W replacing Si (WSi) in zinc-blende Si0.5Ge0.5 (an ordered alloy, charge 0, spin 1, about Td symmetry) was studied in DD-PBE0 on HSE06 geometries, where its spin population summed over all Ge atoms equals 0.13 electrons, its spin population summed over all Si atoms equals 0.22 electrons and its spin population summed over all W atoms equals 1.65 electrons.
Within PBEsol on HSE06 geometries, Ge replacing La neighboring an O interstitial (Ge_La–O_i) in A-type lanthanum oxide (charge +2, spin 1/2, about C1 symmetry) is found to have a spin population summed over all Ge atoms of 0.00 electrons, a spin population summed over all La atoms of 0.01 electrons and a spin population summed over all O atoms of 0.99 electrons.
Within PBEsol on HSE06 geometries, Ge replacing Zr neighboring Sr replacing Zr (GeZr–SrZr) in m-zirconia (charge -1, spin 1/2, about C1 symmetry) (remark: this charge is never the stable one) is found to have a spin population summed over all Ge atoms of 0.00 electrons, a spin population summed over all O atoms of 1.01 electrons, a spin population summed over all Sr atoms of 0.01 electrons and a spin population summed over all Zr atoms of -0.01 electrons.
Within HSE, W replacing Ge (WGe) in tetragonal germanium dioxide (charge +1, spin 1/2, about D2h symmetry) is found to have a spin population summed over all Ge atoms of 0.07 electrons, a spin population summed over all O atoms of 0.18 electrons and a spin population summed over all W atoms of 0.75 electrons.